Simulation summary

crystal; system; theory; remark; result
a-Al2O3; S(O), average over sites; HSE06; "this method failed its lab check; a learned potential made the glass"; Anderson effective correlation energy U for the +1 charge state -0.65 eV
amorphous SiO2; Pd on Si's site, mean over sites; HSE06; "this method failed its lab check; a learned potential made the glass; HSE06 spreads holes too much in silica"; "Anderson effective correlation energy U for the 0 charge state 2.08 eV; Anderson effective correlation energy U for the -1 charge state 2.28 eV"